HSE06 on r²SCAN geometries predicts that an In atom (bonded to 6 O; 2.77 Å from the defect) at interstitial H (charge +1; as a hydroxyl; nearest metals Ga at 2.3 Å, Ga at 2.7 Å, Zn at 2.7 Å, In at 2.8 Å and Zn at 3.0 Å) in a-InGaZnO4 cooled at a rate of 270 × 10¹² K/s (remark: such values missed their lab check, which had only other elements; a learned potential made the glass) has a QCC C_Q for In-115 of -214 MHz.